Computed values

When RbUO3F (P21/m) is calculated with r²SCAN + spin-orbit coupling, the hole-band spin splitting is 0.00 meV, the valence-band linear Rashba/Dresselhaus spin-splitting coefficient is 0.00 eV Å, the magnitude of the conduction-band spin splitting is 0.00 meV and the spin-splitting coefficient αCB is 0.00 eV Å. When Na2CuRhCl6 (R3) is calculated with r2SCAN, the Bader volume averaged over Na sites is 9.6 Å³, the Bader volume averaged over Cu sites is 11.6 Å³, the Bader volume averaged over Rh sites is 13.9 Å³ and the Bader volume averaged over Cl sites is 27.2 Å³. We ran HSE06 on Tl3Sn2TaS6 (C2/m, monoclinic) and found that its theoretical smallest direct gap is 0.98 eV, its theoretical band gap with SOC is 0.74 eV and its theoretical lowest direct bandgap including spin-orbit interaction is 0.86 eV. When BaMnO(BO3) (Pnma, orthorhombic) is calculated with r²SCAN+U, the theoretical smallest direct gap is 1.98 eV. We ran HSE06 on Li2NiMn3O8 (P4_332, cubic) and found that its theoretical band gap is 3.14 eV. When Ca2Pt4P3 (I-4m2, tetragonal) is calculated with r2SCAN, the 400–700 nm absorption cross section per volume of a sphere in water in the small-particle limit is 18 μm²/μm³ and the 700–1350 nm absorption cross section per volume of a sphere in water in the small-particle limit is 5.8 μm²/μm³. When Sc5Zr4 (I4/mmm) is calculated with r2SCAN, the theoretical band gap is 0.00 eV. We ran r2SCAN on ZrTiSbP (P63mc) and found that its closest Ti–P contact distance is 2.47 angstrom, its closest Zr–P contact distance is 2.59 angstrom and its closest Ti–Sb contact distance is 2.82 angstrom.